Computed values

Compound; Case; Method; Remark; Result
carbon on the oxygen site with added fluorine near the interface of a-Al2O3 on a-InGaZnO4; d_int = 1.2 Å (in a-InGaZnO4, from interface #1); r2SCAN; "one site in one model; includes a wider rearrangement of the stack; a nearby site is lower; a lower state of another sort isn't counted; not checked against measurements"; "passivation reaction energy referenced to F2 molecules, with the Fermi level at mid-gap of amorphous InGaZnO4 (negative = exothermic) -2.25 eV; DFT reaction energy of HF passivation with 1/2 H2 by-product, EF at mid-gap in amorphous InGaZnO4 (negative values exothermic) 0.56 eV"
cyclo[CCHCHCHCHCH]* + O* → cyclo[CCCHCHCHCH]* + OH* on Mo(110); -; rev-vdW-DF2; this method missed its lab check; Ea relative to separately adsorbed reactants 1.62 eV
heavily doped β-Ga2O3 (C2/m) in which Sn occupies 2.5% of the Ga positions (N_Sn = 9.5×10²⁰ cm⁻³); periodically repeated neutral dopants, site with 6 O neighbors, r2SCAN lattice constants of the pristine host, no SOC; TASK on r²SCAN geometries; not checked against measurements; "VBM energy of the doped crystal relative to the pristine VBM, after alignment at the host cores -0.039 eV; valence-band-edge spectral weight after doping 97 %; proportion of the VBM wavefunction residing on Sn 0.0 %; change in CBM energy due to doping, with the host atom cores as reference -0.138 eV; conduction-band-edge spectral weight after doping 98 %; Sn share of the CB edge 3.8 %"
perovskite-type SrTiO3 in which zirconium replaces 1 of the titanium atoms in 4 formula units; biaxially strained (001) film, ε = -3%, space group P4; PBEsol; "not checked against measurements; for one orientation of the dopants"; "lowest Γ-point optical phonon frequency (20-atom cell, no LO-TO splitting) 87 cm⁻¹; highest optical phonon frequency at q = 0 (20-atom cell, no non-analytical correction) 839 cm⁻¹"
reaction Ru(EtCp)2* → Ru(cyclo[C(CHCH3)CHCHCHCH])(EtCp)* + H* on Ru(0001) precovered with 7.5 O per nm²; in-plane cell area 1.59 nm²; optB88-vdW//rev-vdW-DF2; "the same calculation in rev-vdW-DF2 missed its lab check on clean surfaces' barriers; the barrier may be too high, as the path starts above the reactants' lowest state; any barrier to entering the layer is left out"; transition-state energy referenced to the vapor-phase reactant -0.52 eV
non-crystalline SiO2 with 4.1 surface OH groups per square nanometer; "reaction [C2H3O2]* + AlMe2(OiPr) → Me* + [C2H3O2]AlMe(OiPr) (AlMe2(OiPr) = isopropoxodimethylaluminium) at a full inhibitor layer of acetic acid (bound by AcOH + OH* → C2H3O2* + H2O; 3.4 per nm²), less one molecule per cell,, A = 1.45 nm² per cell"; ωB97M-V//r²SCAN+rVV10; "not checked against measurements; one patch of a glass that a learned potential made; the slab has a lower form"; "reaction energy with the products still adsorbed, referenced to the separated reactants -1.99 eV; overall reaction energy, separated reactants to separated products -1.06 eV"
Ga2O3 in the amorphous state; "Ga atom (with a share of the trapped electrons; neighbours O at 1.86, 1.87 and 1.93 Å; nearest metal Ga at 2.39 Å; 2.81 Å from the defect) at interstitial H (charge -1; as a hydroxyl; nearest metals Ga at 2.5 Å, Ga at 2.5 Å, Ga at 2.8 Å, Ga at 3.0 Å and Ga at 3.0 Å)"; r2SCAN; "such values missed their lab check; a learned potential made the glass; metals trap two of the electrons, and in HSE06 such forms are almost never as stable as charge +1; includes a lasting rearrangement of the glass"; "⁷¹Ga NMR quadrupolar coupling parameter C_Q -28.3 MHz; electric field gradient asymmetry parameter 0.69"
adsorbed Ru monomer on the clean (0001) surface of beta-Si3N4; -; transition-state theory on rev-vdW-DF2 with r²SCAN+rVV10's prefactor; "the same calculation in r2SCAN+rVV10 missed its lab check on barriers; assumes that the spin changes freely along the path; the surface is metastable, as it has a lower form"; "hopping rate per path in the easiest direction at 25 °C 5.5e-25 s⁻¹; hopping rate per path in the easiest direction at 100 °C 1.4e-17 s⁻¹; hopping rate per path in the easiest direction at 250 °C 3.9e-09 s⁻¹; hopping rate per path in the easiest direction at 400 °C 0.00019 s⁻¹"